Calculated properties

Formula & Theory & Remark & Shortest distance to an Mo atom at the most stable adsorption site [angstrom] & Adatom z coordinate at its ground-state site, with the clean surface's topmost atom at z = 0 [angstrom] & net Bader charge at the lowest-energy adsorption site [e] & Hirshfeld spin moment (absolute value) of the adsorbed atom at its global-minimum adsorption site [μ_B] \\
\hline
single ruthenium adatom on Mo(110) whose surface layer is a quarter Ni & r²SCAN+rVV10 & the added element's arrangement is assumed & 2.39 & 1.49 & -0.53 & 0.57 \\